Calculated properties

The (110) surface of CsCl-type CaPd (Pm-3m) (14.7 Å film) was studied in HISS, where its density of states within about 0.2 eV of the Fermi level equals 0.297 states/eV per atom.